Calculated properties

| formula | symmetry | system | method | remark | result |
|---|---|---|---|---|---|
| AlN (aluminium nitride) | - | O–vacancy defect pair (O_N–V_N), q = -1, point group Cs | HSE06 at r2SCAN's lattice | - | ⟨d(O–Al)⟩ over 2 Al neighbors of the defect O 1.820 angstrom |
| V_O defect in the interface region of a-Y2O3 on a-SiO2 | - | site with 2 Si and 1 Y neighbors in amorphous SiO2, 0.2 Å away from interface 1 | HISS | one site in one model; not converged with the cell's size; the same calculation in HSE06 missed its lab check | disproportionation energy U_eff for 2 D^q → D^(q+1) + D^(q−1), q = +1 -1.56 eV |
| Al(111) (clean surface) | - | ordered monolayer of the carboxylic acid C7HF5O2 (R-COOH → RCOO* + ½ H2, R = pentafluorophenyl), 2-molecule cell, 3.63 molecules/nm² | r2SCAN+rVV10 on rev-vdW-DF2 geometries | this kind of calculation missed its lab check; such changes were mostly too negative; a thicker slab binds a little more weakly | work function change upon coating -0.10 eV |
| O dangling bond (back-bonded to two Hf atoms) with added H near the amorphous HfO2/monolayer MoS2 interface | - | 1.2 angstroms inside the HfO2 (amorphous) from interface 1 | HSE06+D3(BJ) | one site in one model; a lower structure may be missing; not checked against measurements | passivation reaction energy (exothermic negative), exchanging atoms with H2 gas molecules, Fermi level at mid-gap of monolayer MoS2 -2.01 eV |
| MgZn7Se8 | F-43m | substitutional Be impurity at the Zn site (Be_Zn), ordered alloy, Wyckoff 24g, coordinated by 4 Se at an average distance of 2.46 Å, most favourable growth limit, chemical potentials relative to the elemental phases of -0.17 eV (Be) and 0 eV (Zn) | r2SCAN with HSE06 band edges | not checked against measurements | formation energy (charge +2, Fermi level at VBM) 0.98 eV; formation energy (charge 0, Fermi level at VBM) 0.22 eV; formation energy ΔE_f with the Fermi level at the center of the bandgap 0.22 eV |
| aqueous oxidation of the Si-H bond of Si(OH)-H on an edge of a ten-atom cage cut from silicon and capped with H, as on a (100) face (a cluster model of silicon) by H2O2 with F⁻ | - | 3 additional explicit water molecules, 1 M preassociated etchant, stepwise oxidation | PBE0-D3(BJ)/SMD//B3LYP-D4 | this method missed its lab check | ΔG‡ at 25 °C (maximum rise in G from the reactants or any prior minimum) 77.0 kJ mol⁻¹; per-bond log10 TST rate (rate in s⁻¹) for 1 M preassociated etchant at T = 25 °C -0.7 |
| RuSi deposition on (110)-oriented, Ru/Si-terminated CsCl-type RuSi by thermal ALD with Ru(CO)5, SiHCl3 and H2 dosed in that order | - | doses: 10 Pa for 2 s then 100 Pa for 10 s then 100 Pa for 10 s, with 5 s purges | a mean-field microkinetic model on optB88-vdW//rev-vdW-DF2 (worse than guessing on published processes) | this model missed its lab check; growth from the precursor alone may be false; the model has no sink for the precursor's carbon, so any that stays limits growth; unlimited, CVD-like growth from an endless supply of gas, off the film's composition, with solid SiO2 favoured | net Ru GPC at 100 °C 1.8 atoms/nm²; net Si GPC at 100 °C 0.072 atoms/nm² |
| Al7BN8 | Cm | substitutional Ce impurity at the B site (Ce_B), ordered alloy | hybrid DFT (HSE06) | less sure for a partly filled d or f shell; the host's gap may be too narrow; not checked against measurements | (0/+1) thermodynamic transition level above the valence band edge 2.15 eV; (0/+1) thermodynamic transition level below the conduction band edge 2.90 eV |
| reaction Ti(CH3)2Cp2* → Ti(CH2)(CH3)Cp2* + H* on N/Ti-terminated TiN(100) | - | - | rev-vdW-DF2 | - | C-H separation at the saddle point for the dissociating bond 1.73 angstrom; transition-state imaginary-mode wavenumber with immobile slab atoms, sign dropped 91 cm⁻¹; net atomic Bader charges summed over the adsorbate in the transition state -0.21 e; ZPE(TS) − ZPE(reactant state) -0.09 eV |
| CdTe (cadmium(II) telluride) | F-43m | Na on Cd's site at the Te core of the Frank partial of interstitial type, b = 1/3⟨111⟩, line direction ⟨110⟩, stacking fault on (111), lowest-energy core structure found, one defect per 18.5 Å of dislocation line | DFT (r2SCAN) | this method missed its lab check in Si; includes the potential of a charged line, which depends on the cell | dislocation binding energy of the defect with charge -1, positive if attractive 0.55 eV |
| ZnO (zinc monoxide) | - | Cu–S defect pair (Cu_Zn–S_O), energetically preferred configuration in each charge state | DD-r2SCAN | not checked against measurements | P_min (q = 0), lowest principal value of the elastic dipole tensor P_ij (P > 0 for expansion) 9.6 eV; intermediate principal elastic dipole component, charge 0 (sign convention: positive = expansive) 10.7 eV; maximum eigenvalue of the elastic dipole tensor P_ij for q = 0 (positive = expansive) 13.2 eV |
| RhAl (rhodium aluminide) | Pm-3m | I at a vacancy trap on the Al sublattice, I adjacent to 8 Rh and 6 Al, including the cost of creating the Al vacancy, relative to gas-phase I2 and pure aluminum | RPBE on rescaled r2SCAN geometries | not checked against measurements | solution energy E_sol excluding zero-point energy 6.47 eV; solution energy including r2SCAN zero-point energy 6.48 eV |
| adsorbate-free Ta (110) facet | - | Cl atom (bonded to 3 Ta of the surface; one of 3 alike) of reacted SiCl4 (split into ClSi (on Ta) and 3 × Cl (on Ta)), θ = 0.81 nm⁻² | PBEsol ΔSCF on r2SCAN+rVV10 geometries | not checked against measurements; other products may be lower | ΔBE(Cl 2p3/2) vs. Cl bonded to Si in SiCl4(g) (adsorbate-free surface work function Φ added) -2.12 eV |
| amorphous Ga-Zn mixed oxide with a molar Ga-to-Zn ratio of 5:1 | - | Ga atom (with a share of the trapped electrons; neighbours O at 1.86, 1.90 and 1.94 Å; nearest metal Ga at 2.46 Å; 1.56 Å from the defect) at an O vacancy (charge 0; the missing O was bonded to 3 Ga and 1 Zn; nearest metals Ga at 1.6 Å, Ga at 1.8 Å, Ga at 2.1 Å, Zn at 2.7 Å and Ga at 3.5 Å) | HSE06 ΔSCF on r2SCAN geometries | not checked against measurements; a learned potential made the glass | Ga 2p core-level shift (CLS) from the mean Ga binding energy in the pristine film -0.48 eV |
| one Cl atom on free-standing monolayer 1H-WSe2 with two Se vacancies, one in each face and as close as they can be | - | - | HSE06-D3(BJ) on r2SCAN+rVV10 geometries | barely checked against measurements | binding energy at the most stable site (relative to the free atom, positive if bound) 3.58 eV; formation energy at the deepest site with ½ Cl2 as reference -2.26 eV; ΔE vs a pristine-sheet adatom (deepest site) -2.65 eV |
| rutile titanium(IV) oxide | - | substitutional Co impurity at the Ti site (Co_Ti), spin-polarized, total moment 1 μB at charge state 0 and 2 μB at charge state -1, not the lowest-energy structure but a metastable one at charge state -1 | HISS | the same atoms are lower as another defect; depends on the cell's size | offset ΔQ of the potential energy curve minima for charge states 0 and -1 2.17 amu^½ Å; largest shift in atomic position between the relaxed 0 and -1 charge states 0.19 angstrom |